Computed values

Calculations on O vacancy in low-density a-InGaZnO₄ (density 5.24 g/cm³) (average for O sites with 1 In, 2 Ga and 1 Zn nearest neighbors) with DFT (r2SCAN) (remark: a learned potential made the glass; not checked against measurements) yield an energy relative to the average O site (charge +2) of -0.34 eV.